Calculated properties

We ran transition-state theory on r2SCAN+rVV10 (no better than guessing on published processes) on the initial uptake of bis(ethylcyclopentadienyl)ruthenium after the inhibitor acetylacetone (enol) (100 Pa; a full layer wherever it stays) on bare W(110) surface versus a methylated amorphous SiO2 surface used to model SiOCH, with 2.8 Si-CH3 and 1.4 OH per nm² (p_precursor = 10 Pa) (remark: this method missed its lab check on sticking probabilities; first steps on ideal surfaces, not a film's selectivity; one patch of a glass that a learned potential made; the slab may have a lower form; this approach missed its lab check on selectivity; uptake on SiOCH may be too high; uptake on W(110) may be too high) and found that its log10 of the uptake rate ratio of W(110) to SiOCH at 250 °C is 3.6 and its log10 of the uptake rate ratio of W(110) to SiOCH at 350 °C is 2.1.